DFT results

With revPBE+D3(BJ), we obtain for Al<sub>5</sub>N<sub>2</sub>PAs<sub>2</sub> (space group R3m, No. 160) (remark: doubtful: it includes the strain energy of another functional's geometry) a formation energy of -0.47 eV atom⁻¹.
With PET-OMat-S (machine-learned potential), we obtain for Pb<sub>2</sub>ZnSe<sub>2</sub>Te (space group Immm, No. 71) a formation energy of -0.40 eV atom⁻¹.